First-principles data

the aqueous equilibrium [Ga(H2O)6]³⁺ + C3H4N2 ⇌ [Ga(C3H4N2)(H2O)5]³⁺ + H2O, ligand, in any protonation state: imidazole
functional: r2SCAN-D4/SMD//B3LYP-D4 with 12 explicit outer waters
remark: the same calculation in ωB97M-V/SMD missed its lab check; the method's mean absolute error on like measurements is 1.9 log units
log stability constant (log₁₀ K) at 25 °C: 3.5

displacement of H2O from [Ga(C3H4N2)(H2O)5]³⁺ by C3H4N2 to form [Ga(C3H4N2)2(H2O)4]³⁺ in aqueous solution, ligand, in any protonation state: pyrazole
functional: LC-ωPBE-D3(BJ)/SMD//B3LYP-D4 with no outer waters
remark: the same calculation in ωB97M-V/SMD missed its lab check; the method's mean absolute error on like measurements is 8.8 log units
log stability constant (log₁₀ K) at 25 °C: 4.4

complexation equilibrium [Cu(H2O)4]⁺ + C3H6NO3⁻ ⇄ [Cu(C3H6NO3)(H2O)2] + 2 H2O in water, ligand, in any protonation state: L-serinate
functional: r2SCAN-D4/SMD//B3LYP-D4 with no outer waters
remark: the same calculation in ωB97M-V/SMD missed its lab check; the method's mean absolute error on like measurements is 8.8 log units; a structure keeps a stray imaginary mode
log stability constant (log₁₀ K) at 25 °C: 11.6

[Ru(H2O)6]²⁺ + C2H2N3⁻ = [Ru(C2H2N3)(H2O)5]⁺ + H2O (aqueous), ligand, in any protonation state: 1,2,4-triazole
functional: LC-ωPBE-D3(BJ)/SMD//B3LYP-D4 with no outer waters
remark: the same calculation in ωB97M-V/SMD missed its lab check; the method's mean absolute error on like measurements is 8.8 log units
log stability constant (log₁₀ K) at 25 °C: 17.3

binding of the C3H5O3⁻ anion to [Cu(H2O)6]²⁺ yielding [Cu(C3H5O3)(H2O)4]⁺ + 2 H2O in water, ligand, in any protonation state: L-lactate
functional: r2SCAN-D4/SMD//B3LYP-D4 with no outer waters
remark: the same calculation in ωB97M-V/SMD missed its lab check; the method's mean absolute error on like measurements is 8.8 log units
log stability constant (log₁₀ K) at 25 °C: 9.4

aqueous equilibrium [Ag(NH3)2]⁺ + NH3 ⇌ [Ag(NH3)3]⁺
functional: PBE0-D3(BJ)/SMD//B3LYP-D4 with 12 explicit outer waters
remark: the same calculation in ωB97M-V/SMD missed its lab check; the method's mean absolute error on like measurements is 2.2 log units
log stability constant (log₁₀ K) at 25 °C: 0.6

formation of [RuF4(H2O)2]⁻ from [RuF3(H2O)3] and F⁻ in water with release of H2O
functional: ωB97M-V/C-PCM//B3LYP-D4 with no outer waters
remark: the same calculation in ωB97M-V/SMD missed its lab check
log stability constant (log₁₀ K) at 25 °C: 14.2

aqueous-phase conversion of [Ce(H2O)8]³⁺ to [Ce(C6H4O2)(H2O)7]⁺ by uptake of C6H4O2²⁻ and loss of H2O, ligand, in any protonation state: catecholate
functional: PBE0-D3(BJ)/SMD//B3LYP-D4 with no outer waters
remark: the same calculation in ωB97M-V/SMD missed its lab check; the method's mean absolute error on like measurements is 8.8 log units
log stability constant (log₁₀ K) at 25 °C: 24.1

C2O4²⁻ coordination to aqueous [Fe(C2O4)(H2O)4]⁺ forming [Fe(C2O4)2(H2O)2]⁻ with loss of 2 H2O, ligand, in any protonation state: oxalate
functional: PBE0-D3(BJ)/SMD//B3LYP-D4 with 12 explicit outer waters
remark: the same calculation in ωB97M-V/SMD missed its lab check; the method's mean absolute error on like measurements is 2.2 log units
log stability constant (log₁₀ K) at 25 °C: 9.7

complex formation in aqueous solution according to [Cu(NH2OH)(H2O)3]⁺ + NH2OH ⇄ [Cu(NH2OH)2(H2O)]⁺ + 2 H2O, ligand, in any protonation state: hydroxylamine
functional: ωB97M-V/C-PCM//B3LYP-D4 with no outer waters
remark: the same calculation in ωB97M-V/SMD missed its lab check
log stability constant (log₁₀ K) at 25 °C: 3.4

[Au(H2O)2]⁺(aq) + C2H8N2(aq) ⇌ [Au(C2H9N2)(OH)]⁺(aq) + H2O, ligand, in any protonation state: ethylenediamine
functional: LC-ωPBE-D3(BJ)/SMD//B3LYP-D4 with no outer waters
remark: the same calculation in ωB97M-V/SMD missed its lab check; the method's mean absolute error on like measurements is 8.8 log units
log stability constant (log₁₀ K) at 25 °C: 18.3

displacement of H2O from [Ru(H2O)6]³⁺ by C3H4N2 to form [Ru(C3H4N2)(H2O)5]³⁺ in aqueous solution, ligand, in any protonation state: pyrazole
functional: ωB97M-V/SMD//B3LYP-D4 with 12 explicit outer waters
remark: this method missed its lab check; the method's mean absolute error on like measurements is 1.8 log units
log stability constant (log₁₀ K) at 25 °C: 7.5
standard-state reaction Gibbs free energy (25 °C): -42.6 kJ mol⁻¹

displacement of 3 H2O from aqueous [Bi(H2O)8]³⁺ by one CH2N5⁻ anion to form [Bi(CH3N5)(OH)(H2O)4]²⁺, ligand, in any protonation state: 5-aminotetrazolate
functional: PBE0-D3(BJ)/SMD//B3LYP-D4 with 12 explicit outer waters
remark: the same calculation in ωB97M-V/SMD missed its lab check; the method's mean absolute error on like measurements is 2.2 log units
log stability constant (log₁₀ K) at 25 °C: 4.6

formation of [VCl6]⁻ from [VCl5(H2O)] and Cl⁻ in water with release of H2O
functional: ωB97M-V/SMD//B3LYP-D4 with 12 explicit outer waters plus a DLPNO-CCSD(T) correction found without them
remark: the same calculation in ωB97M-V/SMD missed its lab check; the method's mean absolute error on like measurements is 2.3 log units; a large T1 diagnostic; a species often fell apart among outer waters
log stability constant (log₁₀ K) at 25 °C: -4.2

[Co(H2O)6]3+ + F- = [CoF(H2O)5]2+ + H2O (aqueous)
functional: LC-ωPBE-D3(BJ)/SMD//B3LYP-D4 with no outer waters
remark: the same calculation in ωB97M-V/SMD missed its lab check; the method's mean absolute error on like measurements is 8.8 log units
log stability constant (log₁₀ K) at 25 °C: 21.7

solution-phase equilibrium C2H6O7P2²⁻ + [Ca(H2O)8]²⁺ ⇌ [Ca(C2H6O7P2)(H2O)5]⁰ + 3 H2O (solvent: water), ligand, in any protonation state: 1-hydroxyethane-1,1-diphosphonate
functional: PBE0-D3(BJ)/SMD//B3LYP-D4 with 12 explicit outer waters
remark: the same calculation in ωB97M-V/SMD missed its lab check; the method's mean absolute error on like measurements is 2.2 log units
log stability constant (log₁₀ K) at 25 °C: 9.2